{"compound": "orthorhombic Nb-W-Pd compound NbWPd2", "space_group": "Pmmm", "method": "SevenNet-0 (machine-learned potential)", "lowest zone-center optical phonon frequency (negative if imaginary) [cm-1]": 34.67}
{"compound": "Mg6NPAs2", "space_group": "Fm-3m", "method": "GAM", "lowest zone-center optical phonon frequency (negative if imaginary) [cm-1]": -87.92}
{"compound": "stannite-type CuMn2InSe4", "system": "under biaxial strain of -0.75% in the (001) plane", "method": "DFT (PBEsol)", "total magnetic moment per atom [μB/atom]": 0.00}
{"compound": "tetragonal magnesium cadmium mercury telluride MgCdHg2Te4", "space_group": "P-42m", "method": "DFT (PBEsol)", "remark": "without LO-TO splitting", "highest phonon wavenumber at q = 0 (without LO–TO splitting) [cm-1]": 244}
{"compound": "L12 Mn3Pt", "system": "+1.2% strain applied along the [110] axis", "method": "PET-OMat-S (machine-learned potential)", "lowest zone-center optical phonon frequency (negative if imaginary) [cm-1]": 131.2}
{"compound": "hexagonal Zr-Ag-Al compound ZrAgAl", "space_group": "P-6m2", "system": "-0.75% strain applied along the [0001] axis", "method": "HSE06 hybrid DFT", "mean atomic volume [A^3/atom]": 18.6}
{"compound": "monoclinic Au1 Ga1 S1 Te1", "space_group": "Cc", "method": "r2SCAN meta-GGA", "electron effective mass [m₀]": 0.34}
{"compound": "tetragonal In4 Sb3 Se1", "space_group": "I-42m", "method": "DFT (PBEsol)", "electronic density of states near the Fermi level (within about 0.4 eV) [states/eV per atom]": 0.297, "VRH shear modulus G [GPa]": 10.58, "Hill-averaged Young's modulus [GPa]": 29.13, "elastic stiffness constant C11 [GPa]": 52.41, "elastic stiffness constant C12 [GPa]": 34.48, "elastic stiffness constant C13 [GPa]": 33.31}